* Fe<sub>5</sub>GeO<sub>8</sub> in F-43m, #216: r²SCAN highest magnetic moment on any atom 3.53 μB, net magnetization 0.95 T, energy of the lowest non-ferromagnetic order relative to the ferromagnetic state -141 meV per magnetic atom